Computed values

Mo1 Se8 Ti1 Zr2 (C2/m), nanosheet, 1 layer; HSE06 (remark: doubtful: it includes the strain energy of another functional's geometry); ΔE_f: -1.11 eV atom⁻¹